First-principles data

Calculations on the gas-phase oxidative addition RhH(CO)3 + N2H4 → RhH(NH2)2(CO)3 with ωB97M-V//ωB97X-D3(BJ) (remark: this method missed its lab check on activation energies; spin-contaminated) yield a singlet TS enthalpy relative to isolated reactants (T = 298 K) of 222.5 kJ mol⁻¹.
With PBE0-D3(BJ)//ωB97X-D3(BJ), we obtain for the gas-phase abstraction Rh(EtCp)(CO)2 + O → Rh(cyclo[C(CHCH3)CHCHCHCH])(CO)2 + OH (remark: the same calculation in ωB97M-V missed its lab check on activation energies) a ΔH‡(298 K) relative to separated reactants on the triplet surface of -51.3 kJ mol⁻¹.
Calculations on the gas-phase silylation Ti(CH3)Cl3 + SiH2Cl2 → Ti(SiHCl2)(CH3)Cl2 + HCl with r²SCAN-D4//ωB97X-D3(BJ) (remark: not checked against measurements; the saddle lies below the separated products) yield a singlet TS enthalpy relative to isolated reactants (T = 298 K) of 177.5 kJ mol⁻¹.
Calculations on the gas-phase abstraction Si(CH3)3(N(CH3)2) + O → Si(CH2)(CH3)2(N(CH3)2) + OH with PW6B95-D3(BJ)//ωB97X-D3(BJ) (remark: the same calculation in ωB97M-V missed its lab check on activation energies) yield a ΔH‡(298 K) relative to separated reactants on the triplet surface of 1.0 kJ mol⁻¹.
Calculations on vapor-phase GeH2 insertion into a bond of SiBr4 producing GeH2BrSiBr3 with ωB97M-V//ωB97X-D3(BJ) (remark: this method missed its lab check on activation energies) yield a singlet TS enthalpy relative to isolated reactants (T = 298 K) of 0.3 kJ mol⁻¹.
Calculations on the reaction CuI(g) + SiH2Cl2(g) → Cu(SiHCl2)(g) + HI(g) with CCSD(T)//ωB97X-D3(BJ) (remark: not checked against measurements; the saddle lies below the separated products; its basis overbinds saddles with such heavy atoms, so the barrier is probably too low) yield a singlet TS enthalpy relative to isolated reactants (T = 298 K) of 65.1 kJ mol⁻¹.
With r²SCAN-D4//ωB97X-D3(BJ), we obtain for the gas-phase ligand exchange Ni(dmap)2 + AlH3 → NiH(dmap) + AlH2(dmap) (dmap: 1-dimethylamino-2-propoxide) (remark: not checked against measurements; the saddle lies below the separated products; spin-contaminated) a singlet TS enthalpy relative to isolated reactants (T = 298 K) of -150.4 kJ mol⁻¹.
With PW6B95-D3(BJ)//ωB97X-D3(BJ), we obtain for the gas-phase protolysis TaH2Cp2(OH) + H2O → TaHCp2(OH)2 + H2 (remark: the same calculation in ωB97M-V missed its lab check on activation energies; part of the path wasn't followed, so the barrier may be higher) a singlet TS enthalpy relative to isolated reactants (T = 298 K) of 98.5 kJ mol⁻¹.
With ωB97M-V//ωB97X-D3(BJ), we obtain for the gas-phase oxygen transfer Rh(acac)(cod) + N2O → RhO(acac)(cod) + N2 (acac: acetylacetonate, cod: 1,5-cyclooctadiene) (remark: this method missed its lab check on activation energies; spin-contaminated; a far lower saddle may exist) a singlet TS enthalpy relative to isolated reactants (T = 298 K) of 160.3 kJ mol⁻¹.
With PBE0-D3(BJ)//ωB97X-D3(BJ), we obtain for the ligand redistribution SiCl(CH3)3(g) + GeH4(g) → SiHCl(CH3)2(g) + GeH3CH3(g) (remark: not checked against measurements) a singlet TS enthalpy relative to isolated reactants (T = 298 K) of 299.2 kJ mol⁻¹.
Calculations on the homogeneous gas-phase protolytic reaction between SiHCl3 and PH3 producing PH2SiHCl2 and HCl with r²SCAN-D4//ωB97X-D3(BJ) (remark: the same calculation in ωB97M-V missed its lab check on activation energies) yield a singlet TS enthalpy relative to isolated reactants (T = 298 K) of 142.0 kJ mol⁻¹.
With r²SCAN-D4//ωB97X-D3(BJ), we obtain for the gas-phase protolysis SiBr2(NH2)2 + NH3 → SiBr(NH2)3 + HBr (remark: the same calculation in ωB97M-V missed its lab check on activation energies; the saddle lies below the separated products; a lower saddle may exist) a singlet TS enthalpy relative to isolated reactants (T = 298 K) of -16.4 kJ mol⁻¹.
Calculations on the homogeneous gas-phase protolytic reaction between Hf(CH3O)3(NH2) and NH3 producing Hf(CH3O)2(NH2)2 and CH3OH with PBE0-D3(BJ)//ωB97X-D3(BJ) (remark: the same calculation in ωB97M-V missed its lab check on activation energies; the saddle lies below the separated products) yield a singlet TS enthalpy relative to isolated reactants (T = 298 K) of 18.9 kJ mol⁻¹.
Calculations on the homogeneous gas-phase protolytic reaction between Ga(CH3)I2 and HI producing GaI3 and CH4 with r²SCAN-D4//ωB97X-D3(BJ) (remark: the same calculation in ωB97M-V missed its lab check on activation energies) yield a singlet TS enthalpy relative to isolated reactants (T = 298 K) of 33.2 kJ mol⁻¹.
With CCSD(T)//ωB97X-D3(BJ), we obtain for the gas-phase ligand exchange VOCl3 + (CH3)2NNH2 → VO(CH3N(CH3)NH)Cl2 + HCl (remark: the same calculation in ωB97M-V missed its lab check on activation energies; its basis overbinds saddles with such heavy atoms, so the barrier is probably too low) a singlet TS enthalpy relative to isolated reactants (T = 298 K) of -20.7 kJ mol⁻¹.
Calculations on the homogeneous gas reaction Al(C2H5)3 + H → Al(C2H4)(C2H5)2 + H2 (abstraction by H) with CCSD(T)//ωB97X-D3(BJ) (remark: the same calculation in ωB97M-V missed its lab check on activation energies) yield a doublet TS enthalpy relative to isolated reactants (T = 298 K) of 12.9 kJ mol⁻¹.